Computed values

Crystal  Space group  Case  Functional  Remark  EA [eV]
cubic BAs  F-43m  (110) surface, 11.8 Å film  DFT (LDA)  -  5.24
potassium aluminum titanium oxide (KAlTi2O6)  C2/c  (110) facet, thickness t = 13.5 Å  hybrid DFT (HSE06)  -  1.35
Rb5ClI4  Immm  (100) facet, thickness t = 10.0 Å  DFT (PBEsol)  -  1.80
YbCeSe3  Cmcm  (100) surface, 8.0 Å film  hybrid DFT (HSE06)  -  4.71
indium aluminum selenide (InAlSe2)  R3m  (11-20) facet, thickness t = 5.6 Å  DFT (PBEsol)  -  4.07
InGaZnO4  R3m  (11-20) surface, 8.3 Å film  DFT (r2SCAN)  -  4.39
iron lead oxide (FePbO3)  R-3  2D sheet, number of layers: 2  r2SCAN+rVV10  -  3.97
Cd3S2Te  Fdd2  (010) facet, thickness t = 6.4 Å  DFT (LDA)  -  4.22
Cu2GeSSe2  Cmc21  (100) facet, thickness t = 17.3 Å  DFT (r2SCAN)  -  4.38
LiLuS2  I41/amd  (001) surface, 8.1 Å film  DFT (PBEsol)  -  3.39
aluminum chloride (AlCl3)  R-3  2D sheet, number of layers: 2  optB88-vdW  -  2.61
Ag2TeO3  P21/c  (001) facet, thickness t = 10.8 Å  HSE12s  -  2.83
In2GaAs2Sb  I-4m2  (100) facet, thickness t = 6.4 Å  DFT (r2SCAN)  -  4.52
barium strontium sulfide (BaSr3S4)  P4/mmm  (110) facet, thickness t = 6.1 Å  HISS  -  1.28
cesium selenide (Cs2Se)  Fdd2  (010) facet, thickness t = 19.2 Å  PBEsol+D3(BJ)  -  0.91
InGa5Te4S2  Cm  2D sheet, 1 ML  BEEF-vdW  doubtful  4.05